Calculated properties

Within G₀W₀@r²SCAN, Hf3Rh (space group Cmcm) (start: r²SCAN) is found to have an excited-electron lifetime at 2 eV from one-shot GW of 4.7 fs, an electron inelastic mean free path λ at 2 eV in the G0W0 approximation of 1.3 nm, an inelastic lifetime τ of 2 eV holes in the G0W0 approximation of 3.1 fs, a hot-hole inelastic mean free path λh at 2 eV from one-shot GW of 1.1 nm and an electron inelastic mean free path λ at 5 eV in the G0W0 approximation of 0.4 nm.
Within G₀W₀@r²SCAN, Mg5Ta3N8 (space group R-3m) is found to have an excited-electron lifetime at 2 eV from one-shot GW of 2.53 fs, an electron inelastic mean free path λ at 2 eV in the G0W0 approximation of 0.7 nm, an electron inelastic mean free path λ at 5 eV in the G0W0 approximation of 1.4 nm, an inelastic lifetime τ of 2 eV holes in the G0W0 approximation of 17.5 fs and a hot-hole inelastic mean free path λh at 2 eV from one-shot GW of 3.9 nm.
Within G₀W₀@r²SCAN, tetragonal YCo₂B₂ (space group #139) is found to have an excited-electron lifetime at 2 eV from one-shot GW of 5.5 fs, an electron inelastic mean free path λ at 2 eV in the G0W0 approximation of 2.49 nm, an electron inelastic mean free path λ at 5 eV in the G0W0 approximation of 1.1 nm, an inelastic lifetime τ of 2 eV holes in the G0W0 approximation of 6.1 fs and a hot-hole inelastic mean free path λh at 2 eV from one-shot GW of 1.2 nm.
hexagonal Li₂Pd (space group #191) was studied in G₀W₀@r²SCAN, where its excited-electron lifetime at 2 eV from one-shot GW equals 4.6 fs, its electron inelastic mean free path λ at 2 eV in the G0W0 approximation equals 4.1 nm, its electron inelastic mean free path λ at 5 eV in the G0W0 approximation equals 1.2 nm, its inelastic lifetime τ of 2 eV holes in the G0W0 approximation equals 10.6 fs and its hot-hole inelastic mean free path λh at 2 eV from one-shot GW equals 3.4 nm.
Within G₀W₀@r²SCAN, α-Ti (space group #194) is found to have an excited-electron lifetime at 2 eV from one-shot GW of 2.67 fs, an electron inelastic mean free path λ at 2 eV in the G0W0 approximation of 0.9 nm, an electron inelastic mean free path λ at 5 eV in the G0W0 approximation of 0.5 nm, an inelastic lifetime τ of 2 eV holes in the G0W0 approximation of 2.8 fs and a hot-hole inelastic mean free path λh at 2 eV from one-shot GW of 0.8 nm.
Ti4Rh3 (space group R-3) was studied in G₀W₀@r²SCAN, where its excited-electron lifetime at 2 eV from one-shot GW equals 2.35 fs, its electron inelastic mean free path λ at 2 eV in the G0W0 approximation equals 0.6 nm, its electron inelastic mean free path λ at 5 eV in the G0W0 approximation equals 0.6 nm, its inelastic lifetime τ of 2 eV holes in the G0W0 approximation equals 6.4 fs and its hot-hole inelastic mean free path λh at 2 eV from one-shot GW equals 2.1 nm.
CsCl-type ScRu was studied in G₀W₀@r²SCAN, where its excited-electron lifetime at 2 eV from one-shot GW equals 9.67 fs, its electron inelastic mean free path λ at 2 eV in the G0W0 approximation equals 4.4 nm, its electron inelastic mean free path λ at 5 eV in the G0W0 approximation equals 1.1 nm, its inelastic lifetime τ of 2 eV holes in the G0W0 approximation equals 3.1 fs and its hot-hole inelastic mean free path λh at 2 eV from one-shot GW equals 0.9 nm.
orthorhombic Ti₃CN₂ (space group #71) was studied in G₀W₀@r²SCAN, where its excited-electron lifetime at 2 eV from one-shot GW equals 3.8 fs, its electron inelastic mean free path λ at 2 eV in the G0W0 approximation equals 1.1 nm, its electron inelastic mean free path λ at 5 eV in the G0W0 approximation equals 0.5 nm, its inelastic lifetime τ of 2 eV holes in the G0W0 approximation equals 11.7 fs and its hot-hole inelastic mean free path λh at 2 eV from one-shot GW equals 6.4 nm.
cubic V₃Sb (space group #221) was studied in G₀W₀@r²SCAN, where its excited-electron lifetime at 2 eV from one-shot GW equals 4.2 fs, its electron inelastic mean free path λ at 2 eV in the G0W0 approximation equals 1.0 nm, its electron inelastic mean free path λ at 5 eV in the G0W0 approximation equals 0.9 nm, its inelastic lifetime τ of 2 eV holes in the G0W0 approximation equals 3.7 fs and its hot-hole inelastic mean free path λh at 2 eV from one-shot GW equals 1.0 nm.
Within G₀W₀@r²SCAN, KPd2Pb (space group P63/mmc) (start: r²SCAN) is found to have an excited-electron lifetime at 2 eV from one-shot GW of 5.3 fs, an electron inelastic mean free path λ at 2 eV in the G0W0 approximation of 4.0 nm, an inelastic lifetime τ of 2 eV holes in the G0W0 approximation of 9.1 fs, a hot-hole inelastic mean free path λh at 2 eV from one-shot GW of 1.0 nm and an electron inelastic mean free path λ at 5 eV in the G0W0 approximation of 0.9 nm.
trigonal GeSiTe₃ (space group #162) was studied in G₀W₀@r²SCAN, where its excited-electron lifetime at 2 eV from one-shot GW equals 14.4 fs, its electron inelastic mean free path λ at 2 eV in the G0W0 approximation equals 5.3 nm, its electron inelastic mean free path λ at 5 eV in the G0W0 approximation equals 0.8 nm, its inelastic lifetime τ of 2 eV holes in the G0W0 approximation equals 3.0 fs and its hot-hole inelastic mean free path λh at 2 eV from one-shot GW equals 1.1 nm.
Within G₀W₀@r²SCAN, tetragonal CaAg₃Ge (space group #129) (start: r²SCAN) is found to have an excited-electron lifetime at 2 eV from one-shot GW of 7.6 fs, an electron inelastic mean free path λ at 2 eV in the G0W0 approximation of 5.0 nm, an inelastic lifetime τ of 2 eV holes in the G0W0 approximation of 8.8 fs, a hot-hole inelastic mean free path λh at 2 eV from one-shot GW of 4.7 nm and an electron inelastic mean free path λ at 5 eV in the G0W0 approximation of 0.8 nm.
rhombohedral Sb₃Te₂ (space group #166) was studied in G₀W₀@r²SCAN, where its excited-electron lifetime at 2 eV from one-shot GW equals 13.0 fs, its electron inelastic mean free path λ at 2 eV in the G0W0 approximation equals 10.7 nm, its electron inelastic mean free path λ at 5 eV in the G0W0 approximation equals 2.0 nm, its inelastic lifetime τ of 2 eV holes in the G0W0 approximation equals 5.0 fs and its hot-hole inelastic mean free path λh at 2 eV from one-shot GW equals 3.6 nm.
Within G₀W₀@r²SCAN, orthorhombic ScInSn (space group #63) is found to have an excited-electron lifetime at 2 eV from one-shot GW of 6.2 fs, an electron inelastic mean free path λ at 2 eV in the G0W0 approximation of 1.7 nm, an electron inelastic mean free path λ at 5 eV in the G0W0 approximation of 0.7 nm, an inelastic lifetime τ of 2 eV holes in the G0W0 approximation of 6.5 fs and a hot-hole inelastic mean free path λh at 2 eV from one-shot GW of 4.4 nm.
SrCuP (space group P63/mmc) was studied in G₀W₀@r²SCAN, where its excited-electron lifetime at 2 eV from one-shot GW equals 10.7 fs, its electron inelastic mean free path λ at 2 eV in the G0W0 approximation equals 5.5 nm, its electron inelastic mean free path λ at 5 eV in the G0W0 approximation equals 1.9 nm, its inelastic lifetime τ of 2 eV holes in the G0W0 approximation equals 10.8 fs and its hot-hole inelastic mean free path λh at 2 eV from one-shot GW equals 3.5 nm.
orthorhombic Ti₃NbC₄ (space group #65) was studied in G₀W₀@r²SCAN, where its excited-electron lifetime at 2 eV from one-shot GW equals 10.4 fs, its electron inelastic mean free path λ at 2 eV in the G0W0 approximation equals 4.7 nm, its electron inelastic mean free path λ at 5 eV in the G0W0 approximation equals 1.4 nm, its inelastic lifetime τ of 2 eV holes in the G0W0 approximation equals 15.2 fs and its hot-hole inelastic mean free path λh at 2 eV from one-shot GW equals 10.4 nm.
Within G₀W₀@r²SCAN, monoclinic Pd₂AsSe (space group #14) is found to have an excited-electron lifetime at 2 eV from one-shot GW of 4.7 fs, an electron inelastic mean free path λ at 2 eV in the G0W0 approximation of 1.5 nm, an electron inelastic mean free path λ at 5 eV in the G0W0 approximation of 1.6 nm, an inelastic lifetime τ of 2 eV holes in the G0W0 approximation of 6.5 fs and a hot-hole inelastic mean free path λh at 2 eV from one-shot GW of 1.3 nm.
Sc2SeS (space group P4/mmm) was studied in G₀W₀@r²SCAN, where its excited-electron lifetime at 2 eV from one-shot GW equals 1.97 fs, its electron inelastic mean free path λ at 2 eV in the G0W0 approximation equals 0.6 nm, its electron inelastic mean free path λ at 5 eV in the G0W0 approximation equals 0.4 nm, its inelastic lifetime τ of 2 eV holes in the G0W0 approximation equals 2.6 fs and its hot-hole inelastic mean free path λh at 2 eV from one-shot GW equals 1.3 nm.
tetragonal NiIr₃Si₂ (space group #115) was studied in G₀W₀@r²SCAN, where its excited-electron lifetime at 2 eV from one-shot GW equals 8.6 fs, its electron inelastic mean free path λ at 2 eV in the G0W0 approximation equals 5.7 nm, its electron inelastic mean free path λ at 5 eV in the G0W0 approximation equals 2.2 nm, its inelastic lifetime τ of 2 eV holes in the G0W0 approximation equals 3.2 fs and its hot-hole inelastic mean free path λh at 2 eV from one-shot GW equals 0.7 nm.
FeB-type YPt was studied in G₀W₀@r²SCAN, where its excited-electron lifetime at 2 eV from one-shot GW equals 6.4 fs, its electron inelastic mean free path λ at 2 eV in the G0W0 approximation equals 1.8 nm, its electron inelastic mean free path λ at 5 eV in the G0W0 approximation equals 0.5 nm, its inelastic lifetime τ of 2 eV holes in the G0W0 approximation equals 10.0 fs and its hot-hole inelastic mean free path λh at 2 eV from one-shot GW equals 1.7 nm.
hexagonal Sc₂BiTe (space group #194) (start: r²SCAN) was studied in G₀W₀@r²SCAN, where its excited-electron lifetime at 2 eV from one-shot GW equals 1.87 fs, its electron inelastic mean free path λ at 2 eV in the G0W0 approximation equals 0.4 nm, its inelastic lifetime τ of 2 eV holes in the G0W0 approximation equals 9.6 fs, its hot-hole inelastic mean free path λh at 2 eV from one-shot GW equals 3.5 nm and its electron inelastic mean free path λ at 5 eV in the G0W0 approximation equals 0.8 nm.
orthorhombic HfZrN (space group #65) (start: r²SCAN) was studied in G₀W₀@r²SCAN, where its excited-electron lifetime at 2 eV from one-shot GW equals 5.9 fs, its electron inelastic mean free path λ at 2 eV in the G0W0 approximation equals 2.1 nm, its inelastic lifetime τ of 2 eV holes in the G0W0 approximation equals 3.1 fs, its hot-hole inelastic mean free path λh at 2 eV from one-shot GW equals 0.8 nm and its electron inelastic mean free path λ at 5 eV in the G0W0 approximation equals 0.7 nm.
tetragonal Zr₄NbZn₃ (space group #123) (start: r²SCAN) was studied in G₀W₀@r²SCAN, where its excited-electron lifetime at 2 eV from one-shot GW equals 5.4 fs, its electron inelastic mean free path λ at 2 eV in the G0W0 approximation equals 1.8 nm, its inelastic lifetime τ of 2 eV holes in the G0W0 approximation equals 2.5 fs, its hot-hole inelastic mean free path λh at 2 eV from one-shot GW equals 0.8 nm and its electron inelastic mean free path λ at 5 eV in the G0W0 approximation equals 0.4 nm.
monoclinic MgNiAl₃ (space group #11) was studied in G₀W₀@r²SCAN, where its excited-electron lifetime at 2 eV from one-shot GW equals 11.6 fs, its electron inelastic mean free path λ at 2 eV in the G0W0 approximation equals 9.1 nm, its electron inelastic mean free path λ at 5 eV in the G0W0 approximation equals 2.19 nm, its inelastic lifetime τ of 2 eV holes in the G0W0 approximation equals 9.6 fs and its hot-hole inelastic mean free path λh at 2 eV from one-shot GW equals 1.8 nm.
tetragonal Pt₅InP (space group #123) was studied in G₀W₀@r²SCAN, where its excited-electron lifetime at 2 eV from one-shot GW equals 10.7 fs, its electron inelastic mean free path λ at 2 eV in the G0W0 approximation equals 8.7 nm, its electron inelastic mean free path λ at 5 eV in the G0W0 approximation equals 2.1 nm, its inelastic lifetime τ of 2 eV holes in the G0W0 approximation equals 11.7 fs and its hot-hole inelastic mean free path λh at 2 eV from one-shot GW equals 3.02 nm.
orthorhombic Sc₅Ru (space group #65) (start: r²SCAN) was studied in G₀W₀@r²SCAN, where its excited-electron lifetime at 2 eV from one-shot GW equals 2.9 fs, its electron inelastic mean free path λ at 2 eV in the G0W0 approximation equals 0.5 nm, its inelastic lifetime τ of 2 eV holes in the G0W0 approximation equals 3.5 fs, its hot-hole inelastic mean free path λh at 2 eV from one-shot GW equals 0.5 nm and its electron inelastic mean free path λ at 5 eV in the G0W0 approximation equals 0.257 nm.
rock-salt HfN (space group Fm-3m) was studied in G₀W₀@r²SCAN, where its excited-electron lifetime at 2 eV from one-shot GW equals 8.5 fs, its electron inelastic mean free path λ at 2 eV in the G0W0 approximation equals 9.1 nm, its electron inelastic mean free path λ at 5 eV in the G0W0 approximation equals 1.4 nm, its inelastic lifetime τ of 2 eV holes in the G0W0 approximation equals 6.7 fs and its hot-hole inelastic mean free path λh at 2 eV from one-shot GW equals 6.9 nm.
Ni3InSn2 (space group P6/mmm) was studied in G₀W₀@r²SCAN, where its excited-electron lifetime at 2 eV from one-shot GW equals 7.9 fs, its electron inelastic mean free path λ at 2 eV in the G0W0 approximation equals 6.7 nm, its electron inelastic mean free path λ at 5 eV in the G0W0 approximation equals 2.3 nm, its inelastic lifetime τ of 2 eV holes in the G0W0 approximation equals 4.8 fs and its hot-hole inelastic mean free path λh at 2 eV from one-shot GW equals 0.6 nm.
tetragonal Pd₄Al (space group #87) was studied in G₀W₀@r²SCAN, where its excited-electron lifetime at 2 eV from one-shot GW equals 8.2 fs, its electron inelastic mean free path λ at 2 eV in the G0W0 approximation equals 9.6 nm, its electron inelastic mean free path λ at 5 eV in the G0W0 approximation equals 2.2 nm, its inelastic lifetime τ of 2 eV holes in the G0W0 approximation equals 2.7 fs and its hot-hole inelastic mean free path λh at 2 eV from one-shot GW equals 0.6 nm.
Within G₀W₀@r²SCAN, orthorhombic Hf₂Ga₃ (space group #43) is found to have an excited-electron lifetime at 2 eV from one-shot GW of 10.7 fs, an electron inelastic mean free path λ at 2 eV in the G0W0 approximation of 3.7 nm, an electron inelastic mean free path λ at 5 eV in the G0W0 approximation of 0.52 nm, an inelastic lifetime τ of 2 eV holes in the G0W0 approximation of 6.5 fs and a hot-hole inelastic mean free path λh at 2 eV from one-shot GW of 2.0 nm.
Within G₀W₀@r²SCAN, MoRu2 (space group Cmcm) (start: r²SCAN) is found to have an excited-electron lifetime at 2 eV from one-shot GW of 7.6 fs, an electron inelastic mean free path λ at 2 eV in the G0W0 approximation of 2.86 nm, an inelastic lifetime τ of 2 eV holes in the G0W0 approximation of 4.7 fs, a hot-hole inelastic mean free path λh at 2 eV from one-shot GW of 1.4 nm and an electron inelastic mean free path λ at 5 eV in the G0W0 approximation of 1.7 nm.
Within G₀W₀@r²SCAN, triclinic Cu₅Au₄Al (space group #2) is found to have an excited-electron lifetime at 2 eV from one-shot GW of 14.6 fs, an electron inelastic mean free path λ at 2 eV in the G0W0 approximation of 17.7 nm, an electron inelastic mean free path λ at 5 eV in the G0W0 approximation of 3.32 nm, an inelastic lifetime τ of 2 eV holes in the G0W0 approximation of 21.7 fs and a hot-hole inelastic mean free path λh at 2 eV from one-shot GW of 2.6 nm.